Computed values

At the HSE06 on r2SCAN geometries level, an O atom (bonded to 2 Ga and 1 Zn; 2.84 Å from the defect) at an O vacancy (charge +2; the missing O was bonded to 3 Ga; nearest metals Ga at 2.2 Å, Ga at 2.2 Å, Ga at 2.8 Å, Ga at 3.3 Å and Zn at 3.4 Å) in amorphous Ga-Zn oxide (Ga:Zn = 2:1) (remark: such values missed their lab check; a learned potential made the glass; includes a lasting rearrangement of the glass) shows a C_Q(¹⁷O) of 5.81 MHz.
According to ωB97M-V//ωB97X-D3(BJ), the gas-phase dissociative electron attachment e⁻ + BCl2(NEt2) → BCl2⁻ + NEt2 (remark: not checked against measurements) has a thermochemical threshold at 0 K of 3.99 eV.
At the CCSD(T)//ωB97X-D3(BJ) level, the gas-phase dissociative ionization e⁻ + MoF3(NH2) → MoF2(NH2) + F⁺ + 2 e⁻ (remark: not checked against measurements) shows a thermochemical threshold at 0 K of 21.84 eV.
At the PBE0-D3(BJ) level, gaseous BaI2 shows a coordination bond length Ba-I, central atom to ligand of 3.110 Å, an intrinsic atomic orbital charge on the central Ba of 1.81 e and a QTAIM charge on the central Ba of 1.54 e.
According to r²SCAN, C at the coincidence interface of Ir(111) with Ta-terminated WC-type TaN(0001) (one solute atom per 1.02 nm², matched at 16:13 surface cells, rotated by 13.9°, TaN strained by 2.7% and 2.7%) (remark: this method missed its lab check; an idealized interface, with no sites tried inside the TaN; the host has moments that may be an artifact; the conductor would break within itself first) has a Rice-Wang change in work of separation per solute atom, solute on the Ir fracture surface (negative if embrittling) of -0.17 eV and a segregation-induced change in ideal work of fracture per unit area, solute ending up on the Ir fracture surface of -0.03 J m⁻².
According to r2SCAN with a full core hole, an O atom (neighbours Zn at 1.98 Å (which has 4 O), Zn at 1.99 Å (4 O), In at 2.24 Å (6 O), In at 2.38 Å (6 O)) in a-In–Ga–Zn–O with cation ratio In:Ga:Zn = 5:1:3 (undefected host, quenched structure no. 1, broadening width 1 eV, energies corrected to reproduce the experimental peak in ZnO) (remark: such values missed their lab check; a learned potential made the glass) has a photon energy at which the O K-edge absorption cross section first reaches 0.25 Mb of 531.46 eV, a centroid energy of the O K-edge absorption spectrum between 528 and 548 eV of 538.11 eV, an energy of the 1st of 4 peaks in the oxygen K-edge X-ray absorption spectrum of 533.5 eV, a photon energy of O K-edge absorption peak 2 of 4 of 536.4 eV, an energy of the 3rd of 4 absorption maxima at the oxygen K edge of 537.9 eV and an O K-edge XANES peak energy (peak 4 of 4) of 542.8 eV.
At the HSE level, a Si dangling bond back-bonded to two Si atoms and one O atom near the interface of a Si(001)/SiO₂/Al-doped HfO₂ stack (d = 0.5 Å into Si, interface 4: lower Si(001)/SiO₂) (remark: one site in one model) shows a total spin moment in charge state 0 of 1 Bohr magnetons, a nearest-neighbor distance of the Si atom, to O, charge state 0 of 1.649 Å, an IAO charge of the Si atom, charge state 0 of 0.53 e and a largest atomic Hirshfeld spin population, on Si, charge state 0 of 0.59 Bohr magnetons.
According to LAK on r2SCAN geometries, an O atom (bonded to 2 In and 1 Zn; 3.90 Å from the defect) at an O vacancy holding one H (charge -1; as H on metal; the missing O was bonded to 2 In and 1 Ga; nearest metals Ga at 1.7 Å, In at 1.8 Å, In at 2.2 Å, Ga at 3.3 Å and Zn at 3.5 Å) in a-InGaZnO₄ cooled at a rate of 3 × 10¹² K/s (remark: such values missed their lab check; a learned potential made the glass; it may ionize in a larger cell; metals trap two of the electrons, and in HSE06 such forms are almost never as stable as charge +1) has a C_Q(¹⁷O) of 4.75 MHz.
According to B3LYP-D4/C-PCM with no outer waters, [ZrF(OH)₂(H₂O)₄]⁺ in aqueous solution (pentagonal bipyramidal, S = 0) has a maximum harmonic vibrational wavenumber of 3850 cm⁻¹.
According to PBEsol ΔSCF on HSE06 geometries, an O atom (bonded to 2 Si at 1.63 to 1.64 Å with an angle of 115°; 5.7 Å into the amorphous SiO2 from the interface at the C face (000-1) of 4H-SiC) in a stack of SiO₂/4H-SiC structure (polar faces) after nitridation (remark: atoms' shifts narrowly missed their lab check; one small model of the interface) has a ΔBE(O 1s) vs. the amorphous SiO₂ interior mean of -0.07 eV, an initial-state O 1s CLS (vs. a-SiO₂ interior average) of -0.07 eV and a final-state (relaxation) component of the O 1s chemical shift referenced to the mean peak position inside the amorphous SiO₂ of 0.00 eV.
At the ωB97X-D3(BJ) level, gaseous SnCl(OEt)⁺ (doublet, cation of: chloro(ethoxo)tin) shows a distance between the tin and chlorine atoms of 2.296 Å, a distance between the tin and oxygen atoms of 2.263 Å and a ∠Cl–Sn–O of 89 degrees.
At the LAK on r2SCAN geometries level, an O atom (bonded to 1 In and 3 Zn; 3.11 Å from the defect) at interstitial H (charge -1; as a hydroxyl; nearest metals In at 2.4 Å, Zn at 2.5 Å, Zn at 2.6 Å, Zn at 2.8 Å and Zn at 2.9 Å) in amorphous InZnO_x (In/Zn = 1/3) (remark: such values missed their lab check; a learned potential made the glass; it may ionize in a larger cell; metals trap two of the electrons, and in HSE06 such forms are almost never as stable as charge +1; includes a lasting rearrangement of the glass) shows a C_Q(¹⁷O) of -1.62 MHz.
According to r2SCAN on HSE06 geometries, a F-on-O substitution (F(O)) in HfZrO₄ [No. 7] (polar orthorhombic phase, Hf and Zr in alternate (001) planes, charge 0, spin 1/2, on the O site with 1 Hf and 2 Zr at a mean 2.11 Å, about C1 symmetry, nucleus: Hf with 7 O at 2.04 to 2.27 Å, 3.49 Å from the atom with the most spin) has a net unpaired spin inside the atomic Voronoi polyhedron of 0.008 electrons.
According to r2SCAN-D4//ωB97X-D3(BJ), the gas-phase dissociative ionization e⁻ + As(iPr)Cl2 → As(iPr)Cl⁺ + Cl + 2 e⁻ (remark: not checked against measurements) has a thermochemical threshold at 0 K of 11.25 eV.
According to rev-vdW-DF2, interstitial F in the subsurface of Si-terminated C54-TiSi₂(111) (axes a < b < c, the most weakly bound atom of an adsorbed layer of 10.3 F atoms/nm² (7 per cell), with the others left on the surface, most stable site 2.15 to 4.3 Å deep) (remark: the clean surface is partly reconstructed; the layer reconstructs the surface, and other reconstructions may be lower; metastable, as a structure with a displaced host atom lies lower) has a Δr_max of the host atoms (due to all F in the cell) of 1.83 Å and an energy cost of the host-lattice distortion caused by all F atoms in the cell together of 4.56 eV.
At the PBEsol ΔSCF on r2SCAN geometries level, Zn on Ga's site in wurtzite GaN [P63mc] (charge -1, atom: N with 3 Ga at 1.91 to 1.92 Å and 1 Zn at 2.02 Å, 2.0 Å from the defect) (remark: such values missed their lab check) shows a N 1s BE shift vs. pristine crystal of -0.83 eV.
At the DLPNO-CCSD(T)/CBS//B3LYP-D4 plus ωB97M-V/SMD solvation level, the aqueous cleavage of the Ge-F bond of Ge(OH)3-F by OH⁻ (3 further explicit waters, etchant at 1 mol/L, associative path) (remark: this method missed its lab check) shows a Gibbs free energy of the reactant complex relative to the separated reactants at 25 °C of -22.4 kJ/mol, a G_rel of the 1st TS (Ge–O formation with 2-fold H transfer, 25 °C, separated reactants as reference) of 11.6 kJ/mol, a ΔGIM relative to the sum of the isolated reactants (adduct intermediate, T = 25 °C) of -44.2 kJ/mol, a Gibbs energy at 25 °C of the second transition state, where the germanium–fluorine bond breaks, referenced to infinitely separated reactants of -28.8 kJ/mol and a free energy of the product complex with respect to the isolated reactants at 25 °C of -47.4 kJ/mol.
According to rev-vdW-DF2//r2SCAN+rVV10, the reaction ethanedithiol → S* + C2H4* + S* + H* + H* (in which further bonds part too; ethanedithiol = 1,2-ethanedithiol) on clean W(110) surface (supercell area of 1.13 nm²) (remark: not checked against measurements; other bonds change too) has an E(adsorbed products) − E(separated reactants), with the surface annealed of -8.65 eV.
At the detailed balance with unit sticking on optB88-vdW//rev-vdW-DF2 level, MoI4 adsorbed on Si-terminated hexagonal MoSi2(10-11) (remark: the same calculation in rev-vdW-DF2 missed its lab check on binding energies; the surface itself rearranges) shows a log₁₀ of the desorption rate coefficient in s⁻¹ at 200 °C of -16.5, a log₁₀ of the desorption rate coefficient in s⁻¹ at 300 °C of -10.3 and a log₁₀ of the desorption rate coefficient in s⁻¹ at 400 °C of -6.0.
At the a collision-limit estimate on r2SCAN-D4//PBE0-D3(BJ) with Lindemann falloff level, the gas-phase reaction OCHNCO → HCO + NCO (remark: not checked against measurements) shows a log k upper limit (base 10, k in s⁻¹) at 300 °C and 100 Pa N₂ of -18.7.
According to B2GP-PLYP-D3(BJ)//ωB97X-D3(BJ), the gas-phase dissociation Ga(MeCp)Me → GaMe + MeCp (remark: not checked against measurements) has a bond dissociation energy (BDE) at 0 K of 1.28 eV.
At the r²SCAN level, wurtzite GaN with In on 41.7% of the cation sites (stress-free, one quasi-random Ga28In20N48 cell, lowest unconstrained path found for polarization reversal in 48 formula units) (remark: not checked against measurements) shows an energy barrier to polarisation reversal, ΔEb of 102.4 meV per formula unit.
At the transition-state theory on optB88-vdW//r2SCAN+rVV10 level, the reaction Ru(C6H6)(chd) → Ru(C6H6)* + chd (Ru(C6H6)(chd) = (benzene)(1,3-cyclohexadiene)ruthenium) on H-passivated Si(100)-2×1 with each dimer atom bonded to one H (1.18 nm² supercell, gas pressure 10 Pa) (remark: r2SCAN+rVV10 missed its lab check on sticking probabilities; a lower path may exist; from a constrained structure, not a true saddle; the products lie above the transition state; with estimated vibrations) shows an activation energy for reaction out of the adsorbed state from the Arrhenius equation at 250 °C of 1.49 eV, a log10 of the rate constant from the adsorbed state in s⁻¹ at 250 °C of -1.7 and a log10 of the reaction probability at 250 °C of -12.8.
At the r²SCAN level, interstitial C next to interstitial O in 4H-SiC [P63mc] (4H polytype, charge 0, C1 symmetry, local vibrational mode: the 6th highest of 6, in a phonon gap) (remark: its lab check passed, but had no case like this) shows a wave number within the harmonic approximation of 650 cm⁻¹ and an ω_harm (²⁸Si → ³⁰Si at one Si 1.72 Å from defect C) of 646 cm⁻¹.